Simulation summary

Compound & Space group & Method & Volume [Å³ per atom] \\
\hline
W$_{3}$Ta & R-3m, #166 & DFT (r2SCAN) & 16.3 \\
In$_{3}$ErTb$_{2}$Te$_{6}$ & C2/m, #12 & r2SCAN+rVV10 & 33.1 \\
Yb2Si5N8 & Cc & DFT (r2SCAN) & 12.0 \\
AcAl2CrO6 & C2/c & r2SCAN+U & 12.2 \\
RhNi$_{4}$Mg & F-43m, #216 & DFT (r2SCAN) & 12.2 \\
AlHf$_{4}$C$_{2}$S & P-6m2, #187 & DFT (r2SCAN) & 15.7 \\
U$_{2}$AcRb$_{3}$Se$_{6}$ & C2/m, #12 & r2SCAN+rVV10 & 33.6 \\
Fe$_{2}$MnGe$_{2}$ & Pmma, #51 & DFT (r2SCAN) & 14.1 \\
Ir$_{4}$BaSi$_{4}$ & I4/m, #87 & DFT (r2SCAN) & 17.6 \\
BaPtZn2 & R-3m & DFT (r2SCAN) & 23.8 \\
Ga$_{2}$Zn$_{5}$ & I4/mmm, #139 & DFT (r2SCAN) & 15.2 \\
InAuSi$_{2}$Te$_{6}$ & C2/c, #15 & r2SCAN+rVV10 & 32.3 \\